Compound & Space group & Case & Method & Remark & Result \\
\hline
Si (silicon) & #227 & B interstitial at the perfect screw dislocation, Burgers vector 1/2⟨110⟩, line along ⟨110⟩, core structure: glide set, reconstructed with a double period, one defect per 15.4 Å of line & r²SCAN & - & nearest-neighbour distance of B in the bulk, charge state +1 2.02 angstrom; net charge on the boron atom from Löwdin population analysis, for the bulk defect with total charge +1 -0.68 e \\
monoclinic P21/c Hf$_{0.5}$Zr$_{0.5}$O$_{2}$ (001) film sandwiched between short-circuited Mo(110) electrodes & - & 8 cation planes thick, ordered alloy, clamped to the polar phase's lattice, twofold axis a along the polar phase's long axis, bcc Mo strained to fit the film, abrupt single-domain model, at the narrower of its two interfaces & r²SCAN+rVV10 & not checked against measurements & 2D density of Zr(film)···Mo(electrode) close contacts 15.1 per nm²; length of the shortest contact between zirconium in the film and molybdenum in the electrode 2.96 angstrom; average contact length d$_{avg}$ from zirconium in the film to molybdenum in the electrode 3.49 angstrom \\
gaseous RuCpMe & - & name: (cyclopentadienyl)(methyl)ruthenium & ωB97M-V//ωB97X-D3(BJ) & not checked against measurements; a ground state's spin is unsure & adiabatic electron affinity 0.38 eV; first VDE of the corresponding monoanion 0.58 eV \\
tetragonal (P42/nmc) Hf0.5Zr0.5O2 with Ba on 3.12% of the cation sites and compensating vacancies on 1.56% of the O sites & - & clamped to the polar phase's (001) plane at +2% biaxial strain, in its own lowest orientation, one quasi-random Zr16Hf15BaO63 cell & PBEsol & not checked against measurements; the tetragonal cell is distorted, and is tetragonal only on average & mean high-frequency relative permittivity 5.21 \\